Simulation summary

Ti2N2O (space group Cc) was studied in r2SCAN, where its computed band gap E$_{g}$ equals 1.71 eV.
BiGaSr$_{2}$O$_{6}$ (space group Fm$\bar{3}$m) was studied in PBEsol, where its ρ equals 6.968 g/cm3, its nearest-neighbor distance averaged over all atoms equals 2.149 Å, its cell parameter a equals 8.063 Å and its ⟨d$_{NN}$⟩ (Bi site, 6-fold coordination) equals 2.072 Å.